cuprite cuprous oxide, H in an interstitial position, total spin moment of 1 μB in the 0 charge state and 0 μB in the -1 charge state, with a metastable structure in the 0 charge state | DD-r2SCAN (remark: such values missed their lab check) | Franck–Condon energy EFC in final charge state -1, from the ground-state geometry of initial charge state 0 0.25 eV
the reaction OH* → H* + O* on Ni/Si-terminated NiSi(111) precovered with 13.0 O per nm², 1.16 nm² cell | harmonic transition-state theory on optB88-vdW//rev-vdW-DF2 (remark: the same calculation in rev-vdW-DF2 missed its lab check on clean surfaces' barriers; the surface itself rearranges; the layer rearranges into a lower form than its reference; an adsorbed state may be short-lived; the layer has a lower arrangement that the search missed; may include a further rebuilding of the surface; may be too fast, as any rise to the separated fragments isn't counted) | log10 of the reverse rate coefficient in s⁻¹ per surface site at 300 °C, for unit coverages of the reacting species 3.1
ordered AlSb0.75As0.25 (space group P-43m), Zn in an interstitial position, alloy with an ordered atomic arrangement | r2SCAN+rVV10 with HSE06 band edges (remark: a further charge may be stable; a charge may not be stable; a lower state may be missing) | highest stable charge state 2 e
bare α-quartz SiO2(0001), closed by siloxane bridges, reaction Ta(NMe2)5 → Ta(NMe2)4* + NMe2* (dissociative adsorption), 1.44 nm² cell | r2SCAN+rVV10 (remark: one edge is a state of the slab's back) | position of the slab's highest filled level on the vacuum scale prior to the reaction step -8.78 eV | energy of the slab's lowest unoccupied state relative to the vacuum level before reaction -2.26 eV
4H-silicon carbide, Os incorporated on the Si sublattice, 4H polytype, charge +1, spin 1/2, on the quasi-cubic site of Si, about Cs symmetry, nucleus: Si with 4 C at 1.87 to 1.90 Å, 3.14 Å from the atom with the most spin, mean of 2 alike | HSE06 | site spin magnetisation (Voronoi-cell integration) 0.015 electrons | net s-electron spin within the atom's projector augmented-wave sphere 0.003 electrons | net p-electron spin within the atom's projector augmented-wave sphere 0.009 electrons | d-orbital spin population in the atom's PAW sphere 0.001 electrons
hydroxylated rutile SnO2(110), with 4.7 terminal OH and 4.7 bridging OH per nm², reaction O-H* + Si2Cl6 → O-Si(SiCl3)Cl2* + HCl (first ligand exchange; SiCl3 = trichlorosilyl), 1.29 nm² cell | transition-state theory on r2SCAN+rVV10 (remark: this method missed its lab check on barriers; a barrierless path may exist; sensitive to the slab's thickness) | log10 of the reaction rate per free site in s⁻¹ from the gas at 1 Torr and 100 °C 0.2 | log10 of the reaction rate per free site in s⁻¹ from the gas at 1 Torr and 200 °C 0.0 | log10 of the reaction rate per free site in s⁻¹ from the gas at 1 Torr and 300 °C -0.1 | log10 of the reaction rate per free site in s⁻¹ from the gas at 1 Torr and 400 °C -0.1 | log10 of the surface reaction rate constant in s⁻¹, starting from the adsorbed state, at 100 °C 6.5 | log10 of the surface reaction rate constant in s⁻¹, starting from the adsorbed state, at 200 °C 7.6
reaction Ir(cod)(Cp)* → Ir(cod)* + (Cp)* on Ir(211) precovered with 7.7 O per nm², 1.82 nm² cell, cod: 1,5-cyclooctadiene | harmonic transition-state theory on optB88-vdW//rev-vdW-DF2 (remark: the same calculation in rev-vdW-DF2 missed its lab check on clean surfaces' barriers; DFT didn't follow the whole path; may be too fast, as any rise to the separated fragments isn't counted) | 200 °C forward rate constant, log10(k/s⁻¹) 3.0 | 300 °C forward rate constant, log10(k/s⁻¹) 4.6 | 400 °C forward rate constant, log10(k/s⁻¹) 5.8
otherwise clean GaAs(110), reaction PH3(g) + Cl* → PH2* + HCl(g) (exchange with a surface group; the molecule's H atom bonds to the surface group's Cl atom, and the rest of the molecule stays on the surface) at a surface Ga atom, a neighbouring As bears H, 1.35 nm² cell | transition-state theory on ωB97M-V//r2SCAN+rVV10 (remark: not checked against measurements; a lower path may exist; the barrier may be largely the molecule's release from another site; the products lie above the transition state) | log10 of the reaction rate per free site in s⁻¹ from the gas at 1 Torr and 400 °C -4.3 | log10 of the reaction rate per free site in s⁻¹ from the gas at 1 Torr and 550 °C -3.0 | log10 of the reaction rate per free site in s⁻¹ from the gas at 1 Torr and 700 °C -2.1 | log10 of the surface reaction rate constant in s⁻¹, starting from the adsorbed state, at 400 °C -0.9 | log10 of the surface reaction rate constant in s⁻¹, starting from the adsorbed state, at 550 °C 1.6 | log10 of the surface reaction rate constant in s⁻¹, starting from the adsorbed state, at 700 °C 3.3
O vacancy in the interfacial region between Al2O3 and the In-terminated InAs(001) substrate, within the InAs layer, 0.2 Å from its lower (001) face (cation-terminated) adjoining Al2O3 at interface 2, first shell 1 Al + 2 In | HSE06 (remark: one site in one model; one charge is only metastable; includes a wider rearrangement of the stack; not converged with the cell's size; an unsure charge correction; this method missed its lab check; includes rebonding) | ΔQ (+2/0) 29.5 amu^½ Å
interstitial O near the interface of amorphous Al2O3 on amorphous InGaZn4O7, 4.3 Å into the amorphous InGaZn4O7 from interface 1, bonded to 1 Ga + 1 In + 2 Zn at charge 0, bonded to 2 Al + 1 In + 1 Zn at charge -2 | TASK (remark: one site in one model; a metastable level in HSE06; the glass itself may hold the carrier; the defect moves or rebonds away from this site; its depth differs with its charge; the same calculation in HSE06 missed its lab check) | Fermi level above the amorphous InGaZn4O7 VBM at which charge states 0 and -1 have equal formation energy 1.29 eV
gaseous TeCl(NiPr2), name: chloro(diisopropylamido)tellurium | G0W0@ωB97X-D3(BJ)//ωB97X-D3(BJ) | EB of occupied level 1 (numbered from the HOMO, degenerate levels grouped) 8.0 eV
Ge dangling bond (backed by three Si) with added OH near the interface of SiO2 on relaxed Si0.75Ge0.25(001), at a depth of 0.6 Å in the Si0.75Ge0.25 from interface 2 | HSE06 (remark: one site in one model; one charge is only metastable; a lower structure may be missing; the passivant doesn't stay bonded at the defect; the defect moves or rebonds away from this site; its rebonding leaves an atom further out short of a bond; its depth differs with its charge; this method missed its lab check) | 0/-1 trap level above the Si0.75Ge0.25 valence band edge 1.79 eV | 0/-2 trap level above the Si0.75Ge0.25 valence band edge 1.38 eV
Cu (copper) (space group Fm-3m), Co-Ti complex formed by replacing two Cu atoms with one Co and one Ti, supercell, N_sites = 108 | RPBE on rescaled r2SCAN geometries (remark: not checked against measurements; the functionals find different magnetic states; only an order of magnitude, with no vibrational entropy) | log₁₀ K_pair at 100 °C (dilute-limit equilibrium ratio of pair concentration to the product of isolated-solute concentrations, all per host atom) 6.3 | log₁₀ K_pair at 400 °C (dilute-limit equilibrium ratio of pair concentration to the product of isolated-solute concentrations, all per host atom) 4.0
wurtzite Zn0.67Mg0.33O(0001) capacitor with short-circuited Rh(111) electrodes, film thickness: 8 cation planes, alloy order: zigzag minority-cation chains, electrodes: fcc Rh strained to the film, interfaces: abrupt, single domain, plane order: tail to head of P | r2SCAN+rVV10 (remark: not checked against measurements) | local density of states at the Fermi energy in cation plane 7 0.0078 per eV per cation | local density of states at the Fermi energy in cation plane 8 0.049 per eV per cation
Ni2Si (dinickel silicide) (space group Pnma), vanadium incorporated on the Ni sublattice, most favorable crystallographically distinct site | r2SCAN (remark: not checked against measurements) | heat of solution of vanadium (references: bulk V and bulk Ni) 0.51 eV
interstitial H in amorphous In-Al-Zn-O with an In:Al:Zn atomic ratio of 3:1:2, total charge -1, r(In–H) = 1.74 Å, r(H···O) = 2.59 Å to the nearest O | r2SCAN (remark: a learned potential made the glass; this method's wavenumbers just missed their lab check) | frequency of the highest harmonic H mode 1739 cm-1 | Bader charge of H -0.34 e
2×1-reconstructed silicon (001) surface passivated with chlorine, reaction P(SiH3)3(g) + Cl* → P(SiH3)2* + SiH3Cl(g) (exchange with a surface group; the two bonds swap partners) at a surface Si atom, simulation box cross-sectional area: 2.36 nm2 | transition-state theory on HSE06-D3(BJ)//r2SCAN+rVV10 (remark: not checked against measurements) | base-10 logarithm of the forward reaction rate constant (s⁻¹) from the adsorbed complex at 800 °C 3.8 | base-10 logarithm of the forward reaction rate constant (s⁻¹) from the adsorbed complex at 1000 °C 4.7
cubic boron nitride, Ge interstitial migration, path: the lowest for long-range travel, charge 0 | r2SCAN (remark: not checked against measurements) | Em(ΔV/V0 = -1.5%, hydrostatic strain) 6.046 eV | Em(ΔV/V0 = +1.5%, hydrostatic strain) 6.067 eV | migration energy at -2% biaxial strain in the (001) plane for the most favorable orientation 6.617 eV | minimum hopping barrier among orientations at ε = -1% under uniaxial stress σ ∥ [110] 6.158 eV | minimum hopping barrier among orientations at ε = +1% under uniaxial stress σ ∥ [110] 6.103 eV
amorphous oxide of Ga and Zn in the atomic ratio 1:1, O atom (bonded to 2 Ga and 1 Zn; 3.58 Å from the defect) at an O vacancy with one H 2.4 Å away (charge -1; as H on metal; the missing O was bonded to 1 Ga and 2 Zn; the metals nearest to the vacant site are Ga at 1.4 Å, Zn at 1.6 Å, Zn at 1.7 Å, Ga at 3.3 Å and Ga at 3.4 Å) | r2SCAN (remark: such values missed their lab check; a learned potential made the glass; metals trap two of the electrons) | ¹⁷O quadrupolar coupling constant C_Q 4.28 MHz | EFG asymmetry parameter η 0.37
TaCl5 adsorbed on bare TiN(111), ending in Ti, coverage 1.08 per nm², intact | r2SCAN+rVV10 (remark: the program warned about an electronic state; may include a change of the slab's magnetic state; the slab's magnetism is unchecked; the slab's magnetism is probably much exaggerated; at best metastable, as a reacted form is lower in r2SCAN+rVV10) | d_min(Ta_ads-Ti_surf) 2.64 Å | d_min(Cl_ads-Ti_surf) 2.44 Å | largest Ta-Cl bond length change upon adsorption 0.249 Å
the reaction SiH3CH3* → CH3* + SiH3* on Si-terminated PtSi(011) (axes b < a < c) precovered with 5.1 F per nm², 1.58 nm² cell | RPBE//rev-vdW-DF2 (remark: the surface itself rearranges; the layer rearranges into a higher form than its reference, and a lower one may exist) | reverse activation barrier from the separately adsorbed products 2.15 eV
NbN (niobium nitride) (space group P-6m2), In diffusion by exchange with a vacancy, N-site substitutional–vacancy pair, vacancy also on the N site | PBEsol on r2SCAN geometries (remark: not checked against measurements; activation energies built on it missed their lab check) | Em in the (001) plane 3.09 eV | upper bound on the 3D migration barrier 4.47 eV | highest saddle-point energy for solute jumps, relative to the most stable solute–vacancy pair 2.04 eV
amorphous indium gallium zinc oxide with an atomic ratio of In:Ga:Zn = 2:1:3, O atom (bonded to 2 In and 2 Zn; 2.60 Å from the defect) at interstitial H (charge +1; as a hydroxyl; nearest metals Zn at 2.4 Å, Zn at 2.4 Å, In at 2.5 Å, In at 2.6 Å and In at 2.7 Å) | HSE06 on r2SCAN geometries (remark: such values missed their lab check; a learned potential made the glass) | ¹⁷O quadrupolar coupling constant C_Q -2.18 MHz
single Zr atom adsorbed on the bare (001) surface of W2N in the tetragonal β-Mo2N structure | RPBE (remark: the same calculation in r2SCAN+rVV10 missed its lab check on metal adatoms; the surface is metastable, as it has a lower form) | energy of adsorption from the free atom (negative for stable adsorption) -5.398 eV
near-interfacial V_Si center in a Si3N4-on-Si(111) stack, 4.6 Å from interface 1 into the Si, bonded to 4 Si atoms | HSE06 (remark: one site in one model) | total spin moment in charge state +2 0.00 μB | shortest distance between Si atoms on opposite sides of the vacancy, charge state +2 3.03 Å
CoAl (cobalt aluminide) (space group Pm-3m), under uniaxial strain perpendicular to (111), in-plane lattice parameters fixed | r2SCAN (remark: run without spin, though a magnetic state lies lower at the highest stress) | volume strain εV in tension at ε = 1.2% 1.2 % | volume strain εV in tension at ε = 3% 3.0 % | volume strain εV in tension at ε = 6% 6.0 % | volume strain εV in tension at ε = 9% 9.0 % | volume strain εV in tension at ε = 12% 12.0 % | volume strain εV in tension at ε = 15% 15.0 %
O_i near the a-SiO2/a-InGaZnO4 interface, 1.8 Å deep in the amorphous SiO2 measured from interface #1, number of Si bonds 2 for charge +2 e and 2 for charge -2 e | HSE06 (remark: one site in one model; the defect moves or rebonds away from this site; this method missed its lab check) | isotropic 17O hyperfine splitting constant of the atom bearing the most spin density, in the +1 charge state -51.5 MHz
the reaction HCOOH* → HCO* + OH* on Mo(110) precovered with 4.5 N(CH3)2 per nm², 1.12 nm² cell | harmonic transition-state theory on RPBE//rev-vdW-DF2 (remark: the layer rearranges into a higher form than its reference, and a lower one may exist; the reactant is unbound in this method, so this means little) | 200 °C forward rate constant, log10(k/s⁻¹) 5.6 | 300 °C forward rate constant, log10(k/s⁻¹) 6.9 | 400 °C forward rate constant, log10(k/s⁻¹) 7.7
layered hexagonal phase of AlN containing calcium at 16.7% and hafnium at 16.7% of the cation sites, constrained to stay flat, +3% biaxial strain relative to the wurtzite phase's (0001) plane, one Al32Ca8Hf8N48 SQS cell | r2SCAN+rVV10 | mean qB(Al) 2.50 e | mean qB(Ca) 1.39 e | mean qB(Hf) 2.33 e | mean qB(N) -2.29 e
gaseous ZrCpCl2, name: dichloro(cyclopentadienyl)zirconium | G0W0@ωB97X-D3(BJ)//ωB97X-D3(BJ) (remark: not checked against measurements) | EB of occupied level 7 (numbered from the HOMO, degenerate levels grouped) 13.9 eV | EB of occupied level 8 (numbered from the HOMO, degenerate levels grouped) 14.1 eV | EB of occupied level 9 (numbered from the HOMO, degenerate levels grouped) 14.5 eV | EB of occupied level 10 (numbered from the HOMO, degenerate levels grouped) 18.3 eV | EB of occupied level 11 (numbered from the HOMO, degenerate levels grouped) 18.7 eV | EB of occupied level 12 (numbered from the HOMO, degenerate levels grouped) 23.3 eV
amorphous indium gallium zinc oxide with an atomic ratio of In:Ga:Zn = 3:2:1, O atom (bonded to 1 In, 1 Ga and 1 Zn; 3.52 Å from the defect) at interstitial H (charge -1; as a hydroxyl; nearest metals Ga at 2.4 Å, In at 2.5 Å, In at 2.8 Å, In at 3.0 Å and In at 3.6 Å) | HSE06 on r2SCAN geometries (remark: such values missed their lab check; a learned potential made the glass; it may ionize in a larger cell; metals trap two of the electrons, and in HSE06 such forms are almost never as stable as charge +1) | ¹⁷O quadrupolar coupling constant C_Q 4.15 MHz
SiF3-Si(SiH3)(GeH3)2/HF2⁻ etch reaction (SiGe cluster model, Si-Si bond breaking, aqueous), 3 extra explicit H2O, [etchant] = 1 M, associative pathway | ωB97M-V/C-PCM//B3LYP-D4 (remark: this method missed its lab check) | ΔG_TS4 relative to infinitely separated reactants (Si-O made, H transferred), 25 °C 25.1 kJ/mol | ΔG(INT4) vs. separated reactants, bond cleaved and new group bound to the center, 25 °C 24.8 kJ/mol | G_rel of the fifth TS (2 H transfers) at 25 °C, referenced to the free reactants 26.5 kJ/mol | relative Gibbs energy of the post-reaction complex (25 °C, separated reactants as zero) -130.9 kJ/mol